Calculated properties

r²SCAN run on TaFeNiIr [#47] finished: absorption cross section per unit volume of a small sphere in water from 400 to 700 nm = 7.4 μm²/μm³, absorption cross section per unit volume of a small sphere in water from 700 to 1350 nm = 3.0 μm²/μm³
r²SCAN run on Sr2CaNi7B2 [R-3m] finished: absorption cross section per unit volume of a small sphere in water from 400 to 700 nm = 22 μm²/μm³, absorption cross section per unit volume of a small sphere in water from 700 to 1350 nm = 5.4 μm²/μm³
r²SCAN run on Sc6Ru5Zn [Immm] finished: absorption cross section per unit volume of a small sphere in water from 400 to 700 nm = 16 μm²/μm³, absorption cross section per unit volume of a small sphere in water from 700 to 1350 nm = 6.6 μm²/μm³
r²SCAN run on Y3BC3 [#123] finished: absorption cross section per unit volume of a small sphere in water from 400 to 700 nm = 11 μm²/μm³, absorption cross section per unit volume of a small sphere in water from 700 to 1350 nm = 6.3 μm²/μm³
r²SCAN run on ScNiRu2Ga4 [#166] finished: absorption cross section per unit volume of a small sphere in water from 400 to 700 nm = 16 μm²/μm³, absorption cross section per unit volume of a small sphere in water from 700 to 1350 nm = 4.5 μm²/μm³
r²SCAN run on Pd2PtGe2 [Cmc21] finished: absorption cross section per unit volume of a small sphere in water from 400 to 700 nm = 18 μm²/μm³, absorption cross section per unit volume of a small sphere in water from 700 to 1350 nm = 4.7 μm²/μm³
r²SCAN run on La2Zn3GaAl4 [#115] finished: absorption cross section per unit volume of a small sphere in water from 400 to 700 nm = 11 μm²/μm³, absorption cross section per unit volume of a small sphere in water from 700 to 1350 nm = 4.6 μm²/μm³
r²SCAN run on Mg5Au2Ge [#55] finished: absorption cross section per unit volume of a small sphere in water from 400 to 700 nm = 14 μm²/μm³, absorption cross section per unit volume of a small sphere in water from 700 to 1350 nm = 3.6 μm²/μm³
r²SCAN run on Sc2RuGa8 [#123] finished: absorption cross section per unit volume of a small sphere in water from 400 to 700 nm = 12 μm²/μm³, absorption cross section per unit volume of a small sphere in water from 700 to 1350 nm = 4.4 μm²/μm³
r²SCAN run on Hf7B6C3 [Cmmm] finished: absorption cross section per unit volume of a small sphere in water from 400 to 700 nm = 12 μm²/μm³, absorption cross section per unit volume of a small sphere in water from 700 to 1350 nm = 5.1 μm²/μm³
r²SCAN run on SrPt2In2 [P21/m] finished: absorption cross section per unit volume of a small sphere in water from 400 to 700 nm = 26 μm²/μm³, absorption cross section per unit volume of a small sphere in water from 700 to 1350 nm = 4.7 μm²/μm³
r²SCAN run on YMnGe3 [#194] finished: absorption cross section per unit volume of a small sphere in water from 400 to 700 nm = 11 μm²/μm³, absorption cross section per unit volume of a small sphere in water from 700 to 1350 nm = 5.1 μm²/μm³
r²SCAN run on La5CoAl2 [Pbam] finished: absorption cross section per unit volume of a small sphere in water from 400 to 700 nm = 17 μm²/μm³, absorption cross section per unit volume of a small sphere in water from 700 to 1350 nm = 5.0 μm²/μm³
r²SCAN run on Au8Ga2Sn [#12] finished: absorption cross section per unit volume of a small sphere in water from 400 to 700 nm = 18 μm²/μm³, absorption cross section per unit volume of a small sphere in water from 700 to 1350 nm = 2.7 μm²/μm³
r²SCAN run on W2Co [I4/mcm] finished: absorption cross section per unit volume of a small sphere in water from 400 to 700 nm = 8.5 μm²/μm³, absorption cross section per unit volume of a small sphere in water from 700 to 1350 nm = 3.3 μm²/μm³
r²SCAN run on LaIrAl11 [#12] finished: absorption cross section per unit volume of a small sphere in water from 400 to 700 nm = 9.8 μm²/μm³, absorption cross section per unit volume of a small sphere in water from 700 to 1350 nm = 2.3 μm²/μm³